Computed values

Within DFT-HSE06, ordered TlI₀.₂₅Cl₀.₇₅ in Pm, no. 6 is found to have a computed band gap of 2.74 eV.